- PdAs2 (space group Pnnm): DFT (r2SCAN) unscreened intraband plasma energy 3.49 eV, minimum unscreened plasma energy over polarizations 3.14 eV, lowest volume plasmon energy E<sub>p</sub> 19.11 eV, solar absorptance α<sub>s</sub> (opaque) 44 %, light transmittance τ<sub>v</sub> of a 10 nm layer 17 %, energy width ΔE of the hyperbolic window 0.00 eV
- Sc<sub>5</sub>AsSe<sub>4</sub> (space group Immm, No. 71): DFT (r2SCAN) unscreened intraband plasma energy 5.21 eV, minimum unscreened plasma energy over polarizations 5.06 eV, lowest volume plasmon energy E<sub>p</sub> 18.39 eV, plasmonic figure of merit −ε′/ε″ at 633 nm 0.21, solar absorptance α<sub>s</sub> (opaque) 47 %, light transmittance τ<sub>v</sub> of a 10 nm layer 78 %
- CuYGe<sub>2</sub> (space group P2<sub>1</sub>/m, No. 11): DFT (r2SCAN) unscreened intraband plasma energy 2.59 eV, minimum unscreened plasma energy over polarizations 2.10 eV, lowest volume plasmon energy E<sub>p</sub> 15.67 eV, solar absorptance α<sub>s</sub> (opaque) 42 %, light transmittance τ<sub>v</sub> of a 10 nm layer 18 %, energy width ΔE of the hyperbolic window 0.00 eV
- YCo3B2 (space group P6/mmm): DFT (r2SCAN) unscreened intraband plasma energy 3.01 eV, lowest volume plasmon energy E<sub>p</sub> 13.49 eV, plasmonic figure of merit −ε′/ε″ at 633 nm 0.05, solar absorptance α<sub>s</sub> (opaque) 44 %, light transmittance τ<sub>v</sub> of a 10 nm layer 25 %, average interband ε₂ between 800 and 2500 nm 34
- La2RhPd4Sb3 (space group P-4m2): DFT (r2SCAN) unscreened intraband plasma energy 3.36 eV, minimum unscreened plasma energy over polarizations 1.95 eV, lowest volume plasmon energy E<sub>p</sub> 12.88 eV, plasmonic figure of merit −ε′/ε″ at 633 nm 0.09, solar absorptance α<sub>s</sub> (opaque) 46 %, light transmittance τ<sub>v</sub> of a 10 nm layer 36 %
- AgRuCa<sub>2</sub>N (space group P4/mmm, No. 123): DFT (r2SCAN) unscreened intraband plasma energy 4.77 eV, minimum unscreened plasma energy over polarizations 2.78 eV, lowest volume plasmon energy E<sub>p</sub> 8.09 eV, plasmonic figure of merit −ε′/ε″ at 633 nm 0.45, solar absorptance α<sub>s</sub> (opaque) 36 %, light transmittance τ<sub>v</sub> of a 10 nm layer 38 %
- HfZr2Bi3 (space group Cmcm): r2SCAN+rVV10 unscreened intraband plasma energy 2.29 eV, minimum unscreened plasma energy over polarizations 1.97 eV, lowest volume plasmon energy E<sub>p</sub> 16.93 eV, solar absorptance α<sub>s</sub> (opaque) 48 %, light transmittance τ<sub>v</sub> of a 10 nm layer 22 %, energy width ΔE of the hyperbolic window 0.00 eV
- Nb<sub>2</sub>Ta (space group I4/mmm, No. 139): DFT (r2SCAN) unscreened intraband plasma energy 8.23 eV, minimum unscreened plasma energy over polarizations 7.66 eV, lowest volume plasmon energy E<sub>p</sub> 13.60 eV, plasmonic figure of merit −ε′/ε″ at 633 nm 0.17, solar absorptance α<sub>s</sub> (opaque) 31 %, light transmittance τ<sub>v</sub> of a 10 nm layer 28 %